Calculated properties

| Formula | Space group | Case | Method | γ$_{surf}$ [J m-2] |
|---|---|---|---|---|
| (0001) Li$_2$CeP$_2$ surface | P$\bar{3}$m1 | terminated by Li over P | DFT (r2SCAN) | 0.38 |